First-principles data

Compound	System	Functional	Mean length of its Al-Br bonds to the surface (before the kick) [Å]	Mean Al-Br bond length within the group (before the kick) [Å]	Total Bader charge of the group (before the kick) [e]	Bader charge of the kicked Al (before the kick) [e]	Mean Bader charge of the Br bonded to it (before the kick) [e]
initially bare Al(111), then modified (added Br: 10.9 per nm²)	recoil ejection of AlBr2 from the surface, kick along the outward normal to the group AlBr2 as a whole, which has 2 Al-Br bonds to the surface and whose Al lies 2.06 Å below the highest atom, 0.83 nm² cell at 0 K	r²SCAN	2.37	2.25	0.77	2.28	-0.80